DFT results

compound	symmetry	case	theory	remark	result	experiment
beta-trisilicon tetranitride	P63/m	-	r2SCAN+D3(BJ)	-	calculated E_g (direct) 5.232 eV	Si3N4 (γ, spinel, Fd-3m): band gap = 5.05 eV
AlB2-type zirconium boride	-	(11-20) facet, 4.7 Å film	PBEsol	-	E_surf 3.66 J/m^2	-
CoNiCu2	Cm	Ir substituting for Co (next to 2 Co, 5 Cu and 5 Ni), 1 in 6	PBE	doubtful	cell spin magnetic moment 11.56 μB	-
rhombohedral GeSb2STe3	R3m	nanosheet, 1 layer	AM05	doubtful	ionisation energy 4.45 eV	-
beta-tin-type InSb	I-4m2	(100) surface, 5.8 Å film	r2SCAN+SOC	doubtful: it includes the strain energy of another functional's geometry	E_surf 0.19 J/m^2	-
SnPt2S2Te4	-	nanosheet	LDA	-	ionisation energy 5.50 eV	-
monoclinic In2Ga3AlP6	Cm	-	PBEsol	-	mean bond length at the P site for 4-fold coordination 2.421 Å	-
Ti2PtNiSi2	Pmc21	-	PET-OMat-S+D3(BJ) (machine-learned potential)	-	formation energy per atom -0.99 eV/atom	-